| Compound | Symmetry | Theory | Remark | Result |
|---|---|---|---|---|
| Pb4Zr3TiO12 | #1 | DFT-r2SCAN | signs depend on the cell's orientation | piezo constant e31 -2.94 C/m2; piezo constant e32 1.60 C/m2; piezo constant e33 -3.23 C/m2; piezo constant e34 4.99 C/m2; piezo constant e35 -0.09 C/m2; piezo constant e36 0.27 C/m2 |
| MgPd3O6 | #65 | DFT-r2SCAN | - | high-frequency dielectric constant 12.5; phonon contribution to the static permittivity 4.55; real part of the refractive index 3.53; optical birefringence 0.570; sub-bandgap reflectance 0.312; electronic dipole polarizability 20.7 Å³ per formula unit |